Simulation summary

DFT-LDA gives a (001) film of Fe2CoO3 (about 13 Å thick) a near-Fermi-level density of states (DOS, window half-width ≈ 0.2 eV) of 0.852 states/eV per atom, a spin polarisation of the electronic states near the Fermi level of -60.54 % and a largest local magnetic moment (spin contribution) of 3.490 Bohr magnetons.
DFT (PBEsol) gives a thin film exposing the (11-20) face of Hf (ca. 10 Å thick, outermost hafnium exchanged for scandium) a near-Fermi-level density of states (DOS, window half-width ≈ 0.2 eV) of 0.881 states/eV per atom.
WC gives FePt(11-20) surface [R-3m, No. 166] (d_slab = 8.1 Å) a near-Fermi-level density of states (DOS, window half-width ≈ 0.2 eV) of 0.883 states/eV per atom, a spin polarisation of the electronic states near the Fermi level of -59.33 % and a largest local magnetic moment (spin contribution) of 3.168 Bohr magnetons.
DFT (PBE) predicts that MnP-type CrP(100) surface (d_slab = 10.6 Å) (remark: doubtful) has a near-Fermi-level density of states (DOS, window half-width ≈ 0.2 eV) of 0.967 states/eV per atom.
DFT (PBEsol) predicts that fcc Ru(111) surface (d_slab = 4.4 Å) has a near-Fermi-level density of states (DOS, window half-width ≈ 0.2 eV) of 1.400 states/eV per atom.
WC gives a thin film exposing the (111) face of Fe (ca. 8 Å thick, outermost iron exchanged for ruthenium) a near-Fermi-level density of states (DOS, window half-width ≈ 0.2 eV) of 1.522 states/eV per atom, a spin polarisation of the electronic states near the Fermi level of -0.65 % and a largest local magnetic moment (spin contribution) of 0.061 Bohr magnetons.
DFT (PBE) gives CrB-type YSi(100) surface (d_slab = 8.6 Å) a near-Fermi-level density of states (DOS, window half-width ≈ 0.2 eV) of 0.873 states/eV per atom.
DFT (PBEsol) predicts that Hf2CuAl3 [Cm, No. 8] has a near-Fermi-level density of states (DOS, window half-width ≈ 0.2 eV) of 0.365 states/eV per atom.
DFT (PBEsol) predicts that TaNbC [P3m1] has a near-Fermi-level density of states (DOS, window half-width ≈ 0.2 eV) of 0.297 states/eV per atom.
DFT (PBEsol) predicts that FeTi2P2Cl2 [Cm] (remark: doubtful) has a near-Fermi-level density of states (DOS, window half-width ≈ 0.2 eV) of 0.700 states/eV per atom.
DFT (PBE) gives the (001) surface of MoPt [Pmma] (9.8 Å film) a near-Fermi-level density of states (DOS, window half-width ≈ 0.2 eV) of 0.938 states/eV per atom.
DFT (PBEsol) predicts that PtPdSi [I-4m2, No. 119] has a near-Fermi-level density of states (DOS, window half-width ≈ 0.2 eV) of 0.443 states/eV per atom and a Fermi-surface average of vF of 6.600 10⁵ m/s.